Computed values

GdPd3 (space group Pm-3m, #221), +1.6% biaxial strain parallel to (110), zero out-of-plane strain by DFT (PBEsol) → mean nearest-neighbor separation 2.881 Å, shortest Pd–X distance (X in the first shell) 2.881 Å, longest Pd–X distance (X = first-shell neighbor) 2.927 Å
ordered LiTa0.5Nb0.5S3 (space group R-3, #148), uniaxial ε_[0001] = -1.5%, ε_⊥ = 0 by DFT (PBEsol) → mean nearest-neighbor separation 2.420 Å, shortest Li–X distance (X in the first shell) 2.460 Å, longest Li–X distance (X = first-shell neighbor) 2.632 Å
InSc3Al2N6 (space group Cm), on the lattice of InGa3Al2N6 by DFT (PBEsol) → mean nearest-neighbor separation 1.930 Å, mean distance between the scandium site and the 4 closest atoms 2.017 Å
ordered AuGaSe0.5Te1.5 (space group Fmm2, #42), lattice fixed to that of In2Ga2SeTe3 by DFT (PBEsol) → mean nearest-neighbor separation 2.595 Å, mean distance between the gold site and the 10 closest atoms 3.347 Å
TaWMo2Se8 (space group P3m1, #156), +2% biaxial strain parallel to (0001), zero out-of-plane strain by PBE+D3(BJ) → mean nearest-neighbor separation 2.561 Å, shortest Mo–X distance (X in the first shell) 2.550 Å, longest Mo–X distance (X = first-shell neighbor) 2.551 Å
Sn3Se5Te, 2D sheet by DFT (r2SCAN) → mean nearest-neighbor separation 2.737 Å, thickness between the outermost atoms 3.430 Å, unit cell dimension a 3.892 Å, b lattice parameter 20.15 Å, mean distance between the tin site and the 6 closest atoms 2.758 Å
WO2 (space group P42/mnm), on the lattice of HfO2 by DFT (PBEsol) → mean nearest-neighbor separation 2.031 Å, mean distance between the tungsten site and the 6 closest atoms 2.094 Å
Bi2RuFeO6 (space group R3), -3% biaxial strain in the (11-20) plane, other dimensions held by DFT (PBEsol) → mean nearest-neighbor separation 2.021 Å, shortest Bi–X distance (X in the first shell) 2.331 Å, longest Bi–X distance (X = first-shell neighbor) 2.435 Å
La2Ba2CuO6 (space group I4/mmm, #139), lattice fixed to that of Tl2Ba2CuO6 by DFT (PBE) → mean nearest-neighbor separation 2.215 Å, mean distance between the lanthanum site and the 2 closest atoms 2.258 Å
IrAl5 (space group R-3c), +1.6% biaxial strain in the (0001) plane, other dimensions held by DFT (PBEsol) → mean nearest-neighbor separation 2.723 Å, shortest Ir–X distance (X in the first shell) 2.742 Å, longest Ir–X distance (X = first-shell neighbor) 2.838 Å
AuCu2Br3 (space group P3m1, #156), lattice fixed to that of AuCu2Cl3 by DFT (PBEsol) → mean nearest-neighbor separation 2.275 Å, avg. 1NN shell distance (Br site) 2.304 Å
TaV2W3 (space group Cmmm, #65), uniaxial ε_[100] = +1.5%, ε_⊥ = 0 by DFT (LDA) → mean nearest-neighbor separation 2.620 Å, shortest V–X distance (X in the first shell) 2.599 Å, longest V–X distance (X = first-shell neighbor) 3.147 Å
ordered In0.25Ga0.75Te0.25Se0.75 (space group P3m1, #156), -2.4% biaxial strain parallel to (0001), zero out-of-plane strain by PBE+D3(BJ) → mean nearest-neighbor separation 2.535 Å, shortest Se–X distance (X in the first shell) 2.487 Å, longest Se–X distance (X = first-shell neighbor) 2.615 Å
Ni4GeSi3 (space group Pm), +1.5% shear strain between [100] and [001] by DFT (PBE) → mean nearest-neighbor separation 2.305 Å, shortest Si–X distance (X in the first shell) 2.278 Å, longest Si–X distance (X = first-shell neighbor) 2.751 Å
Co4NiSi10 (space group R-3m, #166), +2.4% biaxial strain parallel to (10-10), zero out-of-plane strain by DFT (LDA) → mean nearest-neighbor separation 2.301 Å, shortest Si–X distance (X in the first shell) 2.287 Å, longest Si–X distance (X = first-shell neighbor) 2.695 Å
Si2CGe (space group Pmn21, #31), [001], [010] shear strain component = +1.2% by DFT (PBEsol) → mean nearest-neighbor separation 2.016 Å, shortest Si–X distance (X in the first shell) 1.906 Å, longest Si–X distance (X = first-shell neighbor) 1.982 Å